First-principles data

rhombohedral NaNO3 (space group R32, no. 155), substitutional Si on the N site (SiN), 1 out of 9
functional: DFT (PBE)
lattice constant a: 5.176 Å
lattice parameter c: 8.992 Å
average distance from the dopant site to its 3 nearest neighbors: 1.576 Å
per-atom volume change ΔV/V0: 2.498 %

trigonal HfSTe (space group P3m1, no. 156)
functional: PBE+D3(BJ)
lattice constant a: 3.735 Å
lattice parameter c: 6.242 Å
ρ: 7.448 g/cm³
average nearest-neighbor distance ⟨dNN⟩: 2.647 Å
mean interlayer distance: 6.242 Å

trigonal PtSTe (space group P3m1, no. 156), substitutional P on the S site (PS), 1 out of 9
functional: PBE+D3(BJ)
lattice constant a: 3.834 Å
lattice parameter c: 4.721 Å
average distance from the dopant site to its 3 nearest neighbors: 2.458 Å
per-atom volume change ΔV/V0: -0.295 %

rhombohedral Bi (space group R-3m)
functional: DFT (PBE)
lattice constant a: 4.582 Å
lattice parameter c: 12.11 Å
ρ: 9.454 g/cm³
average nearest-neighbor distance ⟨dNN⟩: 3.105 Å
minimum atomic pair distance r_min: 3.105 Å
experiment: a = 4.546, c = 11.862 Å (hexagonal axes, 298 K, asymmetric X-ray film method), density = 9.747 g/cm³ (at STP)

trigonal Zn3Hg3Cd2S8 (space group P3m1, no. 156), substitutional Au on the Zn site (AuZn) (site 2 of 3), 11.1% Au-doped
functional: DFT (PBE)
lattice constant a: 4.075 Å
lattice parameter c: 26.95 Å
average distance from the dopant site to its 4 nearest neighbors: 2.528 Å
per-atom volume change ΔV/V0: 0.404 %

monoclinic Sc3LiNa2S6 (space group P2/m, no. 10), substitutional Zr on the Sc site (ZrSc) (site 1 of 2), 1 out of 6
functional: DFT (PBE)
lattice constant a: 6.422 Å
b: 3.785 Å
lattice parameter c: 9.168 Å
average distance from the dopant site to its 6 nearest neighbors: 2.629 Å
per-atom volume change ΔV/V0: -0.416 %

4H-ZnS (space group P6_3mc, no. 186), substitutional As on the S site (AsS) (site 1 of 2), 1 out of 16
functional: DFT (PBEsol)
lattice constant a: 3.780 Å
lattice parameter c: 12.50 Å
average distance from the dopant site to its 4 nearest neighbors: 2.388 Å
per-atom volume change ΔV/V0: 1.039 %

trigonal Zn5CdO6 (space group P3m1, no. 156)
functional: DFT (PBE)
lattice constant a: 3.324 Å
lattice parameter c: 16.33 Å